{"formula": "a-In–Ga–Zn–O with cation ratio In:Ga:Zn = 1:4:1", "case": "Ga atom (bonded to 4 O; 3.47 Å from the defect) at an O vacancy (charge +2; the missing O was bonded to 2 Ga and 1 Zn; nearest metals Ga at 1.6 Å, Ga at 2.4 Å, Zn at 2.7 Å, Ga at 3.0 Å and Ga at 3.5 Å)", "xc": "r2SCAN meta-GGA", "remark": "such values missed their lab check; a learned potential made the glass; includes a lasting rearrangement of the glass", "NQCC C_Q for Ga-71 [MHz]": -15.6, "quadrupolar asymmetry parameter ηQ": 0.79}
{"formula": "amorphous In-Ga-O with In:Ga = 1:5", "case": "Ga atom (with a share of the trapped electrons; neighbours O at 1.80, 1.92 and 2.10 Å; nearest metal Ga at 2.45 Å; 1.82 Å from the defect) at an O vacancy holding one H (charge -1; as H on metal; the missing O was bonded to 1 In and 2 Ga; nearest metals Ga at 1.3 Å, Ga at 1.8 Å, In at 2.4 Å, Ga at 3.1 Å and Ga at 3.6 Å)", "xc": "LAK on r2SCAN geometries", "remark": "such values missed their lab check; a learned potential made the glass; the structure isn't a minimum in HSE06; it may ionize in a larger cell; metals trap two of the electrons, and in HSE06 such forms are almost never as stable as charge +1", "NQCC C_Q for Ga-71 [MHz]": -43.0, "quadrupolar asymmetry parameter ηQ": 0.62}
{"formula": "amorphous Ga-Zn-O with Ga:Zn = 5:1", "case": "Ga atom (bonded to 5 O; to 4 O without the defect; 2.90 Å from the defect) at interstitial H (charge -1; as a hydroxyl; nearest metals Zn at 2.2 Å, Ga at 2.6 Å, Ga at 2.7 Å, Ga at 2.8 Å and Ga at 2.9 Å)", "xc": "LAK on r2SCAN geometries", "remark": "such values missed their lab check; a learned potential made the glass; metals trap two of the electrons; includes a lasting rearrangement of the glass; the sign means little, as η is near 1", "NQCC C_Q for Ga-71 [MHz]": 13.0}
{"formula": "amorphous Ga-Zn-O with Ga:Zn = 1:1", "case": "Ga atom (bonded to 4 O; 3.69 Å from the defect) at an O vacancy holding one H (charge +1; as H on metal; the missing O was bonded to 2 Ga and 1 Zn; nearest metals Ga at 1.8 Å, Zn at 2.0 Å, Ga at 2.8 Å, Ga at 3.5 Å and Ga at 3.6 Å)", "xc": "HSE06 on r2SCAN geometries", "remark": "such values missed their lab check; a learned potential made the glass; the sign means little, as η is near 1", "NQCC C_Q for Ga-71 [MHz]": -10.3}